First-principles data

When the (110) surface of MgIr2In [Fm-3m] (11.1 Å film) is calculated with r²SCAN+SOC, the work function is 4.58 eV.
We ran r²SCAN+rVV10 on the (010) surface plane of Hf₄O [Fdd2] (thickness t = 13.9 Å) and found that its work function is 3.53 eV.